Simulation summary

| Compound | System | Theory | Remark | Binding energy (positive if bound) relative to a free NH radical (charge 0 before and after) [eV] | Binding energy (positive if bound) relative to a free NH radical (Fermi level at the VBM of Si0.25Ge0.75) [eV] | Binding energy (positive if bound) relative to a free NH radical (Fermi level at mid-gap of Si0.25Ge0.75) [eV] | Binding energy (positive if bound) relative to a free NH radical (Fermi level at the CBM of Si0.25Ge0.75) [eV] |
|---|---|---|---|---|---|---|---|
| O vacancy with added NH near the interface of SiO2 on relaxed Si0.25Ge0.75(001) | 0.0 Å into the amorphous SiO2 from interface 1 | HISS | one site in one model; not checked against measurements | 5.26 | 5.26 | 5.26 | 5.26 |